| Crystal | Space group | Case | Functional | Remark | Result |
|---|---|---|---|---|---|
| Ga₃B₂NP₄ | R3m | (112̄0) slab, 3.4 Å slab | HSE06 | - | calculated bandgap energy 2.64 eV |
| Ti₃ZrGe₂ | I4mm | (100) slab, 7.4 Å slab | BEEF-vdW | - | E_vac − E_F 3.94 eV |
| Al₄InAu₃Ca₂ | P4̄m2 | - | BEEF-vdW | - | DOS near E_F (about ±0.4 eV) 0.421 states/eV per atom |
| UCo2Ge2 | I4/mmm | - | HSE06 | - | DOS near E_F (about ±0.4 eV) 0.441 states/eV per atom; spin polarization near the Fermi level -25.49 %; highest spin moment of any atom 1.773 μ_B |
| Zr2Ta2MoC5 | Cm | Nb substituting for Ta (site 1 of 2), 1 in 6 | HSE06 | - | energy of substitution 0.14 eV |
| Pd₅RuNb₂ | Pbam | Pd_Ru⁰ center, calculated in a cell of 32 atoms | PBEsol | - | DOS near E_F (about ±0.4 eV) 0.854 states/eV per atom |
| NbTe₂ | P6̄m2 | isolated sheet, 2-layer | rVV10 | - | energy of cleavage 0.55 J m-2 |
| Al₂InAs₃ | Pmn2₁ | (100) slab, 4.1 Å slab | r²SCAN+D3(BJ)-ATM | - | surface energy per unit area 0.70 J m-2 |
| PbCa₁₀Sb₅ | C2/m | closely spaced impurity pair | PET-OMat-S (machine-learned potential) | - | pair association energy (negative favors association) 0.002 eV |
| AuW | Pm3̄m | (110) slab, 18.1 Å slab | optB88-vdW | doubtful: it includes the strain energy of another functional's geometry | surface energy per unit area -0.33 J m-2 |
| D022 Al₃Ta | - | In_Al center (site 2 of 2), 1 out of 27 | PBEsol | - | energy of substitution 0.97 eV |
| IrMnTiGe | F4̄3m | Vac_Ir⁰ center, calculated in a cell of 32 atoms | r2SCAN | doubtful | mean outward relaxation of the nearest neighbours around the defect -0.206 Å; largest displacement magnitude among host-lattice atoms 0.345 Å |
| Ga₁₀NiCe₂ | I4/mmm | - | r2SCAN | - | highest spin moment of any atom 0.686 μ_B |
| GaIn₃Se₄ | Cm | isolated sheet, layer count 1 | TASK | doubtful | CBM depth below vacuum 3.53 eV |
| Sr₃SbBr₃ | Pm3̄m | Sb_Br⁰ center, 28-atom simulation cell, with respect to the elemental phases | PBEsol | - | formation energy 4.40 eV |
| A15 PdV₃ | - | - | PBEsol+DMFT | - | largest long-lived d-shell local moment in the paramagnetic state 0.406 μ_B; highest instantaneous on-site magnetic moment of the d electrons 1.967 μ_B |